Calculated properties

BaMn2Bi2(100) in I4/mmm (thickness t = 9.1 Å) was studied in hybrid DFT (HSE06) (remark: not the ground state), where its magnetic moment equals 1.86 μB/atom.
CuAlSe2(101) in P4_2/m (thickness t = 12.5 Å) was studied in hybrid DFT (HSE06), where its surface energy equals 0.35 J/m2.
Zr10Ga3Bi3 in P-62m was studied in DFT (PBEsol), where its density of states within about 0.4 eV of the Fermi level equals 0.650 states/eV per atom, its shear modulus (Hill average) equals 53.81 GPa, its Young's modulus (Hill average) equals 139.4 GPa, its elastic constant C11 equals 199.5 GPa, its elastic constant C12 equals 107.7 GPa and its elastic constant C13 equals 51.68 GPa.
InSnBr3 in R3c was studied in HSE12, where its calculated widest gap near the Fermi level equals 2.301 eV and its calculated gap between filled and empty levels equals 2.301 eV.
Ti6WO12 in R-3 was studied in DFT (r2SCAN), where its calculated band gap equals 0.00 eV.
MnAg3Se4 in I-42m was studied in PBEsol+DMFT, where its largest lasting moment of a d shell in the paramagnet equals 3.137 μB and its largest instantaneous moment of a d shell equals 3.447 μB.
Within DFT (PBEsol), Bi on the Ag site (3-fold site) in Ag5Pb2O6 in P-31m (1 in every 10 substituted) is found to have a substitution energy of -0.65 eV.
A neutral Se monovacancy (next to 3 Sn) in a sheet of TaSn2Se6 (27-atom host supercell, chemical potentials taken from the elemental phases) was studied in DFT (r2SCAN), where its formation energy equals 0.95 eV.
Within DFT (r2SCAN), Ag on the Rh site in Nb6FeRh in Pm-3 (1 in every 4 substituted) (remark: doubtful: the average over energy may be far from the value at the Fermi level itself, and can even change the other way) is found to have a density of states within about 0.4 eV of the Fermi level of 0.789 states/eV per atom.
Within GW (G0W0 from PBE), S on the Se site in antifluorite Na2Se (1 in every 8 substituted) is found to have a calculated widest gap near the Fermi level of 3.661 eV and a calculated gap between filled and empty levels of 3.661 eV.
VNiGe(001) in Pnma (thickness t = 7.0 Å) was studied in LDA (VWN), where its density of states within about 0.2 eV of the Fermi level equals 1.020 states/eV per atom.
Within SevenNet-l3i5 (machine-learned potential), TlMnCl3(001) in Pnma (thickness t = 21.7 Å) is found to have a surface energy of 0.09 J/m2.
Within DFT-LDA, Cr on the Mo site in Ti2MoSi2 in P4/mbm (1 in every 6 substituted) (remark: doubtful: it includes the strain energy of another functional's geometry) is found to have a substitution energy of 0.68 eV.
Within DFT (r2SCAN), PdGaO2 in P6_3/mmc is found to have a density of states within about 0.4 eV of the Fermi level of 0.138 states/eV per atom.
Mg2Ir2Al(100) in Immm (thickness t = 7.8 Å) was studied in HSE12s, where its calculated band gap equals 0.00 eV.
Within DFT (r2SCAN), Ni on the Cu site (next to 6 Cu, 3 Mg and 3 Sr) in SrMg3Cu8 in P3m1 (1 in every 24 substituted) is found to have a lattice constant a of 5.018 Å, a lattice constant c of 8.384 Å, a mean distance from the doped site to its 12 nearest neighbours of 2.785 Å and a change in volume per atom of -0.502 %.
Within hybrid DFT (HSE06), NiSbAs(010) in Pmn2_1 (thickness t = 9.8 Å) (remark: doubtful) is found to have a work function of 4.58 eV.
A sheet of HfSe2 was studied in HISS, where its ionization potential equals 6.52 eV.
Within DFT (r2SCAN), a neutral Pd monovacancy (site 1 of 5) in Pd12CuSb3 in P4/mmm (32-atom simulation cell) is found to have a density of states within about 0.4 eV of the Fermi level of 0.420 states/eV per atom.
Within DFT (r2SCAN), Mg3PdAl3Sn2 in P-62m is found to have a formation energy of -0.29 eV/atom.
Within hybrid DFT (HSE06), P on the O site in delafossite YCuO2 in R-3m (1 in every 26 substituted) (remark: doubtful: the run may have ended in a false, metastable or unconverged electronic or spin state) is found to have a calculated widest gap near the Fermi level of 2.576 eV and a calculated gap between filled and empty levels of 0.000 eV. In experiments on undoped YCuO2 (phase not stated), the optical gap is 3.5 eV.
Within r2SCAN+rVV10, neutral Ru on the Nb site in NbMnRu2 in P4/mmm (32-atom simulation cell) is found to have a density of states within about 0.4 eV of the Fermi level of 0.614 states/eV per atom, a spin polarisation near the Fermi level of 52.32 %, a net spin moment of the cell of 34.48 μB and a largest spin moment on one atom of 3.759 μB.
Cs2SnCl4Br2(100) in I4/mmm (thickness t = 3.8 Å) was studied in DFT (r2SCAN), where its surface energy equals 0.13 J/m2.
Within mBEEF, a sheet of Li2PtBr6 in P-31m (1 layer) (remark: doubtful: it includes the strain energy of another functional's geometry) is found to have a formation energy of -1.06 eV/atom.
Within DFT (PBEsol), Zr2FeIn(110) in P4/mmm (thickness t = 8.9 Å) is found to have a density of states within about 0.2 eV of the Fermi level of 0.715 states/eV per atom and a largest spin moment on one atom of 0.000 μB.
Within DFT (r2SCAN), Pr2Fe2O3Se2 in I4/mmm is found to have a density of states within about 0.2 eV of the Fermi level of 0.396 states/eV per atom, a spin polarisation near the Fermi level of -18.98 % and a largest spin moment on one atom of 3.524 μB.
Within DFT (PBEsol), CsCl-type LaAg(110) in Pm-3m (thickness t = 15.9 Å) is found to have a density of states within about 0.2 eV of the Fermi level of 1.151 states/eV per atom.
Zr2Ti2CrN5 in I4/mmm was studied in PBEsol+DMFT, where its largest lasting moment of a d shell in the paramagnet equals 2.968 μB and its largest instantaneous moment of a d shell equals 3.240 μB.
LaRhSn(10-10) in P-62m (thickness t = 12.8 Å) was studied in hybrid DFT (HSE06), where its work function equals 2.67 eV.
Within hybrid DFT (HSE06), Ca4La2As3O2(101) in I4/mmm (thickness t = 4.4 Å) is found to have a density of states within about 0.2 eV of the Fermi level of 0.504 states/eV per atom.
Within DFT (PBEsol), Cd2SeTe(010) in Cm (thickness t = 11.1 Å) is found to have an ionization potential of 5.45 eV.
Within hybrid DFT (HSE06), CaMgSe2 in Amm2 is found to have a volume of 28.2 Å³/atom.